{"compound": "LuAgSi2O6", "space_group": "C2/c", "system": "neutral O vacancy, O-rich conditions", "method": "HSE06", "E_form [eV]": 5.1}
{"compound": "MgCuGa2", "space_group": "P4/mmm", "method": "r2SCAN", "bulk modulus B [GPa]": 76}
{"compound": "KNa11Rh6F36(2-1-13) surface", "space_group": "R3", "method": "r2SCAN", "remark": "may be polar", "surface energy per unit area [J/m2]": 0.3}
{"compound": "Ba4Be4Ge19(411) surface", "space_group": "I-43m", "method": "r2SCAN", "remark": "may be polar", "surface energy per unit area [J/m2]": 1.1}